Calculated properties

Formula & Space group & Case & Method & Remark & m$_e$* [m0] & measured \\
\hline
ZrTiO4 & P-4m2 & - & mBJ & doubtful & 1.55 & - \\
WO$_3$ & P$\bar{4}$2$_1$m & +2.4% (001) biaxial strain, out-of-plane dimension fixed & BLYP & doubtful & 0.46 & unstrained WO3 (P21/c): electron mass 0.9 m_e (298 K, approximate value) \\